DFT results

According to DFT (r2SCAN), interstitial Se in MgZr2N3 (space group Pnma) (remark: with one N atom pushed out of its site, with the framework broken) has a binding energy of one added Se atom of -5.64 eV.
According to DFT (r2SCAN), interstitial selenium in cubic Sc$_3$ZrN$_3$ (space group I$\bar{4}$3m) (remark: with one N atom pushed out of its site, with the framework broken) has a binding energy of one added Se atom of 1.09 eV.